Computed values

At the DFT (r2SCAN) level, a Pb_Ga center in trigonal Ga3Mg6Ba2 (P31m, trigonal) (1 out of 9) shows a density of states within about 0.4 eV of the Fermi level of 0.599 states/eV per atom.
According to hybrid DFT (HSE06), an Ag_Pd center (site 3 of 3) in tetragonal Sn3Pd4Sr2As (P-4m2, tetragonal) (1 out of 16) has a density of states within about 0.4 eV of the Fermi level of 0.384 states/eV per atom.
At the optB88-vdW level, a neutral Ru vacancy (site 3 of 3) in Ru7IrSi8 (Fmmm) (32-atom cell) (remark: doubtful) shows a density of states within about 0.4 eV of the Fermi level of 0.205 states/eV per atom.
At the DFT (r2SCAN) level, a neutral Va_Au center (site 1 of 5) in hexagonal Au15Pt (P-6m2, hexagonal) (32-atom supercell) shows a density of states within about 0.4 eV of the Fermi level of 0.290 states/eV per atom.